Simulation summary

second TS of HF-promoted hydrolytic Si–O bond scission in aqueous Si(OH)2F-OSi(OH)3 (a molecular model of SiO2), 3 further explicit waters, etchant at 1 mol/L, associative path; at this point: Si-O breaks and 3 H transfers
functional: B3LYP-D4/C-PCM
Si–O distance to the leaving group: 1.903 angstrom
magnitude of the imaginary vibrational frequency: 297 cm^-1

intermediate in the aqueous cleavage of the Si-O bond of Si(OSiH3)2(CH3)-OSiH3 (a cluster model of a low-k organosilicate) by NH2O⁻, 3 further explicit waters, etchant at 1 mol/L, associative path; at this point: adduct
functional: B3LYP-D4/C-PCM
Si–O distance to the leaving group: 1.689 angstrom

TS1 (Si(OH)3-OSiF3 + H3PO4, Si–O cleavage, SiO2 cluster model, aq.), 3 further explicit waters, etchant at 1 mol/L, associative path; at this point: Si-O forms
functional: B3LYP-D4/C-PCM
Si–O distance to the leaving group: 1.692 angstrom
magnitude of the imaginary vibrational frequency: 139 cm^-1
Si-O distance (forming bond): 2.315 angstrom
forming bond–leaving group bond angle: 176 degrees

third transition state in the aqueous cleavage of the Si-O bond of Si(OH)F2-OSiH3 (a cluster model of SiO2) by NH2OH (by its O), 3 further explicit waters, etchant at 1 mol/L, associative path; at this point: 3 H transfers
functional: B3LYP-D4/C-PCM
Si–O distance to the leaving group: 1.793 angstrom
magnitude of the imaginary vibrational frequency: 603 cm^-1